Simulation summary

## L12 Ni3In
GGA-PBEsol results
density of electronic states g(E) within roughly 0.4 eV on either side of the Fermi level: 1.154 states/eV per atom
DOS spin polarization near E_F: -26.77 %
max. atomic spin moment m_s: 0.237 Bohr magnetons

## PdAl4Si (I41/amd), (110) surface, 4.2 Å film
DFT-LDA results
density of electronic states g(E) within roughly 0.2 eV on either side of the Fermi level: 0.421 states/eV per atom